Simulation summary

| crystal | space group | system | method | remark | result |
|---|---|---|---|---|---|
| monoclinic-phase HfO$_{2}$($\bar{1}$11) without adsorbates | - | one impact of a neutral 50 eV Ar atom, incident along the normal, on a line that passes 0.80 Å from O 1.2 Å below the top and 1.59 Å from Hf 1.2 Å below the top, slab at 0 K, at the moment of the greatest force on the projectile | PBEsol on r2SCAN geometries | not checked against measurements; one trajectory, not a mean | E$_{pot}$ − E$_{pot}$(slab at rest, projectile at ∞) 20.22 eV |
| C at the Σ3 (111)[1-10] symmetric tilt grain boundary in bcc W | - | most stable interstitial site, one solute atom per 0.70 nm² | DFT-r2SCAN | this method missed its lab check | segregation energy from interstitial solution in bulk tungsten (negative when the solute is bound) -3.19 eV |
| α-quartz SiO$_{2}$ | P3$_{2}$21 | fluorine–fluorine defect pair (FO–FO), q = 0, point group C1 | RPBE at r2SCAN's lattice | the structure may be metastable in r2SCAN | shortest F–Si bond length at the defect 1.591 Å; 2nd-shortest F-Si bond distance at the defect site 1.616 Å |
| gas-phase dissociative ionization e⁻ + Ga(C5Me5)Me2 → GaMe2 + C5Me5⁺ + 2 e⁻ | - | - | B2GP-PLYP-D3(BJ)//ωB97X-D3(BJ) | not checked against measurements | 0 K thermochemical limit for the reaction 9.58 eV |